Computed values

Within r²SCAN0, Dy3TaO7 (C2221) (remark: 4f levels left out) is found to have a computed electronic band gap of 6.29 eV.
triclinic Te₂Se₃Br (P-1, No. 2) was studied in strained cells' stresses (r²SCAN+rVV10), where its longitudinal modulus C_L as entered in AMSET equals 29 GPa.